Calculated properties

elementary step cyclo-CH(O)CHCHCHCH* → (Cp)* + O* over Ir(100) by RPBE//rev-vdW-DF2 (remark: not checked against measurements) -> reaction energy (each species adsorbed separately) -0.81 eV
a-CaMgSi2O6, reaction Mg-O + HF → Mg-F + H-O of one molecule with one Mg-O bond, at one 2 Å bond picked for a low transition state, with the attacked Mg bonded to 5 O, and the leaving O to 1 Si, 2 Mg and 1 Ca at angles of 93°, 113° and 118° to the bond by r2SCAN+rVV10 (remark: this method missed its lab check on reaction energies; a learned potential made the glass; other bonds change too; the search is unsure in glasses with a metal; the molecule splits at another bond first; the attacked bond doesn't fully break) -> reaction energy (from the free gas and the empty glass, negative if favourable) -1.55 eV
(100) facet of HfF4, ligand transfer F* + SiI4 → I* + SiFI3, which hands I to a top Hf atom (originally bonded to 6 F), A = 1.52 nm² per surface cell by HSE06-D3(BJ)//r2SCAN+rVV10 (remark: not checked against measurements; the product has a lower form) -> reaction energy (from the separated reactants to the separated products) 0.24 eV, desorption energy of the gaseous product 0.96 eV
(0001) surface of fluorinated α-Al2O3, 15.3 F atoms/nm², ligand transfer F* + AlCl(CH3)2 → CH3* + AlFCl(CH3), which hands CH3 to a top Al atom (originally bonded to 3 O and 3 F; already with 1 CH3 in place of as many F), A = 1.37 nm² per surface cell by RPBE//r2SCAN+rVV10 (remark: not checked against measurements; a surface atom is also pulled from its site; other bonds change too) -> reaction energy (from the separated reactants to the adsorbed products, before desorption) 0.41 eV
MoO2Br2* + H* → MoO2Br* + HBr* over the Mo/Si-terminated (110) face of tetragonal MoSi2 by rev-vdW-DF2 (remark: this method puts whole depositions too far uphill) -> reaction energy (each species adsorbed separately) 1.29 eV
elementary step Al(C2H5)Cl* + * → Al(C2H5)* + Cl* on NiAl(100) with Al termination by optB88-vdW//rev-vdW-DF2 (remark: this method puts whole depositions too far uphill) -> reaction energy (each species adsorbed separately) -0.54 eV
reaction of adsorbed cyclo[C(CHCH2)CH(O)CHCHCH] with adsorbed O to adsorbed cyclo[C(CHCH)CH(O)CHCHCH] and OH on Rh(100) by rev-vdW-DF2 (remark: not checked against measurements) -> reaction energy (each species adsorbed separately) -0.02 eV
reaction Al(N(CH3)2)(iPr-amd)* → Al(iPr-amd)* + N(CH3)2* on Al/Cu-terminated θ-CuAl2(101), iPr-amd: N,N'-diisopropylacetamidinate by RPBE//rev-vdW-DF2 (remark: this method puts whole depositions too far uphill) -> reaction energy (each species adsorbed separately) 0.21 eV
a-LaAlO3, reaction La-O + H2 → La-H + H-O of one molecule with one La-O bond, one representative site: d(La–O) = 2.68 Å, attacked La neighbors 6 O, leaving O neighbors 1 Al + 3 La, ∠La–O–X = 92°, 100°, 141° from this bond by r2SCAN on r2SCAN+rVV10 geometries (remark: the same calculation in r2SCAN+rVV10 missed its lab check on reaction energies; a learned potential made the glass; other bonds change too; the search is unsure in glasses with a metal; the attacked bond doesn't fully break) -> reaction energy (from the free gas and the empty glass, negative if favourable) 1.52 eV
CH3CH2OH(ads) → CH2CH2OH(ads) + H(ads) on Ru(0001) with 1.3 nm⁻² of preadsorbed 1,5-cyclooctadiene, 1.59 nm² cell, cod: 1,5-cyclooctadiene by optB88-vdW//rev-vdW-DF2 (remark: not checked against measurements) -> reaction energy (each species adsorbed separately) 0.00 eV
amorphous sp²-BN, reaction B-N + HBr → B-Br + H-N of one molecule with one B-N bond, attack on B bonded to 3 N, cleaving one typical 1.44 Å bond to N that links 3 B, at 110° and 119° to that bond by r2SCAN on r2SCAN+rVV10 geometries (remark: the same calculation in r2SCAN+rVV10 missed its lab check on reaction energies; the glass is a bond-switching model) -> reaction energy (from the free gas and the empty glass, negative if favourable) 2.09 eV
the reaction Al(CH3)3* → Al(CH3)2* + CH3* on Al-terminated RuAl(100) precovered with 5.6 Cl per nm², 1.07 nm² cell by optB88-vdW//rev-vdW-DF2 (remark: this method puts whole depositions too far uphill; the search may have missed a lower arrangement of the layer) -> reaction energy (each species adsorbed separately) -0.22 eV
Si(CH3)2(OC(CH3)(CHC(CH3)(O)))* → Si(CH3)(OC(CH3)(CHC(CH3)(O)))* + CH3* on the Pt(111) surface by RPBE//rev-vdW-DF2 (remark: not checked against measurements) -> reaction energy (each species adsorbed separately) -0.49 eV
reaction Ni(tmeda)Cl2* + H* → Ni(tmeda)Cl* + HCl* on Ni/Si-terminated NiSi(010) (axes b < a < c), tmeda: tetramethylethylenediamine by rev-vdW-DF2 (remark: this method puts whole depositions too far uphill) -> reaction energy (each species adsorbed separately) 0.85 eV
the reaction SiH3CH3* → SiH2CH3* + H* on Si-terminated PtSi(011) (axes b < a < c) precovered with 3.8 CH3 per nm², 1.58 nm² cell by r2SCAN+rVV10//rev-vdW-DF2 (remark: not checked against measurements) -> reaction energy (each species adsorbed separately) -1.57 eV
reaction NH* → H* + N* on Al/Co-terminated CoAl(110) precovered with 6.6 AlCl per nm², lateral cell area: 0.91 nm² by RPBE//rev-vdW-DF2 (remark: not checked against measurements) -> reaction energy (each species adsorbed separately) 0.20 eV
bond scission in SiClCH3* yielding SiCH3* + Cl* on Si-terminated HfSi(210) (axes chosen so that b < c < a) by optB88-vdW//rev-vdW-DF2 (remark: not checked against measurements) -> reaction energy (each species adsorbed separately) 0.14 eV
diamond(111) fully terminated by H, one per top-layer C atom, etch step (*C)2CH2 + H(g) → (*C)CH3 + *C• (H• breaking the C-C back bond; once the site has reacted with 1 H2), A = 0.88 nm² per surface cell by RPBE//r2SCAN+rVV10 (remark: not checked against measurements; its electronic state is in doubt) -> reaction energy (from the separated reactants to the product) -1.28 eV
amorphous hydrogenated silicon carbide (a-SiC:H) containing 42 at.% hydrogen (Si40C44H60 model), reaction Si-C + HCl → Si-Cl + H-C of one molecule with one Si-C bond, one selected 1.88 Å bond with a low TS, the attacked Si bonded to 3 C and 1 Si, the leaving C bonded to 2 H and 2 Si at 111°, 111° and 112° to the bond by PBE0-D3(BJ) on r2SCAN+rVV10 geometries (remark: the same calculation in r2SCAN+rVV10 missed its lab check on reaction energies; the glass is a bond-switching model) -> reaction energy (from the free gas and the empty glass, negative if favourable) -0.68 eV
bare GaP(110), etch step *GaCl2 + Cl2(g) → *GaCl2-Cl + Cl (on 1 P), where Cl is shared with Ga (Cl2 splitting its Cl-Cl bond; once the site has reacted with 2 Cl2), 1.25 nm² cell by r2SCAN+rVV10 (remark: not checked against measurements) -> reaction energy (from the separated reactants to the product) -3.15 eV
a-Zr2Al2O7, reaction Al-O + HCl → Al-Cl + H-O of one molecule with one Al-O bond, at a representative 2.08 Å Al–O bond, attacked Al coordinated by 5 O, leaving O by 2 Al and 2 Zr at 91°, 94° and 109° to the bond by r2SCAN on r2SCAN+rVV10 geometries (remark: the same calculation in r2SCAN+rVV10 missed its lab check on reaction energies; a learned potential made the glass; other bonds change too; the search is unsure in glasses with a metal; the molecule falls apart with no barrier) -> reaction energy (from the free gas and the empty glass, negative if favourable) 2.22 eV
the reaction N2* → 2 N* on Si/Ti-terminated Ti5Si3(0001) by rev-vdW-DF2 (remark: not checked against measurements; the program warned about an electronic state; an adsorbed atom has sunk below the surface) -> reaction energy (each species adsorbed separately) -6.20 eV
hydrogen-free a-SiOC containing 9 at.% carbon (Si42C10O64 cell), reaction Si-C + H2S → Si-SH + H-C of one molecule with one Si-C bond, one typical bond, r(Si–C) = 1.89 Å, CN(attacked Si) = 2 O + 2 C, CN(leaving C) = 4 Si, θ at C = 82°, 112°, 120° relative to the bond by PBE0-D3(BJ) on r2SCAN+rVV10 geometries (remark: the same calculation in r2SCAN+rVV10 missed its lab check on reaction energies; the glass is a bond-switching model) -> reaction energy (from the free gas and the empty glass, negative if favourable) 1.43 eV
loss of one H atom from adsorbed CH3CHCC to the Co/Si-terminated CoSi2(110) surface, leaving CH3CCC* and H* by r2SCAN+rVV10//rev-vdW-DF2 (remark: not checked against measurements) -> reaction energy (each species adsorbed separately) -0.24 eV
W(CH3)Br4(ads) → WBr4(ads) + CH3(ads) on W(110) by rev-vdW-DF2 (remark: this method puts whole depositions too far uphill) -> reaction energy (each species adsorbed separately) -0.91 eV
CH3NC(CH3)(O)NCH3(ads) → CH3NC(CH3)O(ads) + CH3N(ads) on Cu(111) by RPBE//rev-vdW-DF2 (remark: not checked against measurements) -> reaction energy (each species adsorbed separately) -1.82 eV
clean GaAs(110), reaction Ga(CH3)3(g) → Ga(CH3)2* + CH3* (dissociative adsorption; Ga(CH3)2 goes to the As atom and CH3 to the Al atom) at two bonded surface atoms (bare Al and bare As), 1.35 nm² cell by rev-vdW-DF2//r2SCAN+rVV10 (remark: not checked against measurements) -> reaction energy (from the separated reactants to the product) -1.45 eV
otherwise H-covered Si(110), reaction I* + H* → HI(g) (recombinative desorption) at two bonded surface atoms (Si-I and Ge-H), 1.25 nm² cell by HSE06-D3(BJ)//r2SCAN+rVV10 with a ωB97M-V cluster correction (remark: not checked against measurements) -> reaction energy (to the separated products) 2.86 eV, reaction energy (to the adsorbed products, before desorption) 2.70 eV, desorption energy of the gaseous product 0.17 eV
OH-covered wurtzite ZnO(0001) with 5.6 bridging OH groups per nm², reaction OH* + N2H4 → NHNH2* + H2O (surface group's replacement), lateral cell area of 1.08 nm² by r2SCAN+rVV10 (remark: not checked against measurements; the polar slab has an unscreened field) -> reaction energy (from the separated reactants to the separated products, at the best site found) -0.34 eV
decomposition of adsorbed MoF5 to adsorbed MoF4 and adsorbed F on silicon-terminated Mo3Si(110) with 17.7 preadsorbed silicon atoms per square nanometer, lateral cell area: 1.35 nm² by RPBE//rev-vdW-DF2 (remark: this method puts whole depositions too far uphill; the surface itself rearranges; the search may have missed a lower arrangement of the layer) -> reaction energy (each species adsorbed separately) -0.90 eV
Ge(111) surface with its remaining dangling bonds terminated by H, reaction F* + H* → HF(g) (recombinative desorption) at two neighbouring top atoms (Ge-F and Ge-H), lateral cell area of 1.25 nm² by RPBE//r2SCAN+rVV10 (remark: not checked against measurements) -> reaction energy (to the separated products) 1.41 eV, reaction energy (to the adsorbed products, before desorption) 1.31 eV, desorption energy of the gaseous product 0.11 eV
the reaction N2O* → N2* + O* on Mo(110) precovered with 2.3 acac per nm², 1.75 nm² cell, acac: acetylacetonate by optB88-vdW//rev-vdW-DF2 (remark: not checked against measurements; the layer rearranges into a higher form than its reference, and a lower one may exist; an adsorbed state may be short-lived; it may split as it lands; the layer has a lower arrangement that the search missed) -> reaction energy (each species adsorbed separately) -2.69 eV